Calculated properties

According to GGA-PBEsol, 4H-BaRuO3 (space group P63/mmc) has a density of electronic states g(E) within roughly 0.4 eV on either side of the Fermi level of 0.607 states/eV per atom.

At the r²SCAN level, the (100) surface of CaPdAgSi2 (space group I-4m2) (6.3 Å film) shows a nearest-neighbor distance averaged over all atoms of 2.540 Å, a slab thickness d between the centres of the outermost atoms of 4.844 Å and a smallest interatomic separation of 2.333 Å.

According to r²SCAN, the LaIrSbO(100) surface (space group P4/nmm) (12.6-Å-thick slab) has a surface formation energy of 1.05 J/m².

At the GGA-PBEsol level, the SrSnS<sub>2</sub>(010) surface (space group P2<sub>1</sub>/m) (10.4-Å-thick slab) shows a surface formation energy of 0.66 J/m².

According to GGA-PBEsol, rhombohedral SrCaZrPbO6 (space group No. 146) has a mass density of 6.225 g/cm³, a nearest-neighbor distance averaged over all atoms of 2.155 Å, a cell length a of 5.791 Å, a c of 14.39 Å, a mean nearest-neighbour (NN) distance of calcium for a coordination number of 6 of 2.405 Å and a mean nearest-neighbour (NN) distance of strontium for a coordination number of 6 of 2.574 Å.

According to PET-MAD-S 1.6 (machine-learned potential), the Rb<sub>2</sub>AuCl(10-10) surface (space group R-3m) (5.4-Å-thick slab) has a surface formation energy of 0.21 J/m².

At the r2SCAN+SOC level, In replacing Mg (InMg) in Mg<sub>2</sub>TaPd<sub>9</sub> (space group P4/mmm) (1 of 8 replaced) shows a density of electronic states g(E) within roughly 0.4 eV on either side of the Fermi level of 0.621 states/eV per atom.

According to r²SCAN, TiMo<sub>2</sub>W<sub>3</sub>PtAl (space group P1) has a shear sound speed (polycrystalline) of 2.848 km/s and a Debye temperature Θ<sub>D</sub> from the average sound velocity of 380.4 K.

At the r2SCAN+rVV10 level, a 2D sheet of nickel dichloride (NiCl<sub>2</sub>) (space group P6<sub>3</sub>mc) (2-layer-thick film) (remark: doubtful) shows a CBM effective mass of 1.33 m₀.

According to DFT-LDA, a neutral As vacancy (site 1 of 4) in GaAl7As4Sb4 (space group R3m) (48-atom cell) (remark: doubtful) has a total magnetization of the cell of 0.486 μB and a max. atomic spin moment m<sub>s</sub> of 0.030 μB.

According to GGA-PBEsol, neutral antisite Ni on the Co sublattice (NiCo) (next to 5 Si and 3 Ti) in TiCo<sub>2</sub>NiSi<sub>5</sub> (space group P3m1) (36-atom supercell) has a density of electronic states g(E) within roughly 0.4 eV on either side of the Fermi level of 0.380 states/eV per atom.

According to r²SCAN, Ta substituting for Ca (18-fold site) in Ca3Pt4Zn7 (space group P-1) (1 in 6) has a density of electronic states g(E) within roughly 0.4 eV on either side of the Fermi level of 0.377 states/eV per atom.

According to r²SCAN, the (100) surface of SrPd2GaSi (space group P4/nmm) (6.4 Å film) has a surface formation energy of 0.96 J/m².

At the HSE level, CuAg<sub>3</sub>Ga<sub>2</sub>Al<sub>2</sub>Te<sub>8</sub> (space group C2) shows a computed energy gap of 0.95 eV.

According to HSE, the D019 Fe<sub>3</sub>Ga(10-10) surface (4.4-Å-thick slab) has an electron work function of 4.61 eV.

At the r2SCAN+D3(BJ)-ATM level, the Mg<sub>2</sub>RhAu(110) surface (space group P4/mmm) (6.9-Å-thick slab) shows a surface formation energy of 1.50 J/m².

According to r²SCAN, CuHgSI (space group Pna2<sub>1</sub>) has a computed smallest direct gap of 0.911 eV.

At the GGA-PBEsol level, the (100) facet of tetragonal PrCu9Cd2 (space group P4/mbm) (8.3 Å film) shows a density of electronic states g(E) within roughly 0.2 eV on either side of the Fermi level of 0.950 states/eV per atom, a DOS spin polarization near E<sub>F</sub> of 63.01 % and a max. atomic spin moment m<sub>s</sub> of 2.082 μB.

At the HSE level, V substituting for Sn in ZnSnSb2 (space group I-42d) (10% V) shows a max. atomic spin moment m<sub>s</sub> of 2.393 μB.

According to SevenNet-0 (machine-learned potential), RuZnO<sub>4</sub> (space group P2/c) has an E<sub>form</sub> of -0.97 eV/atom.

At the DFT-LDA level, a sheet of CuGeO3 (space group C2/m) (2 layers) (remark: not the ground state; doubtful: the run may have ended in a false, metastable or unconverged electronic or spin state) shows a max. atomic spin moment m<sub>s</sub> of 0.000 μB.

At the r²SCAN level, neutral He at an interstitial site (He<sub>i</sub>) in AuAg<sub>2</sub>GeSe<sub>4</sub> (space group I-4) (32-atom supercell, referenced to the pure elements) shows an energy of formation of 0.53 eV.

At the vdW-DF-C09 level, the (100) surface of ScNi2Ge2 (space group I4/mmm) (3.9 Å film) shows a density of electronic states g(E) within roughly 0.2 eV on either side of the Fermi level of 0.644 states/eV per atom.

At the PET-OMat-S (machine-learned potential) level, a neutral Zn vacancy defect (VZn) (site 1 of 5) in Mg<sub>2</sub>Zn<sub>5</sub>S<sub>7</sub> (space group R3m) (42-atom supercell, referenced to the pure elements) shows an energy of formation of 3.97 eV.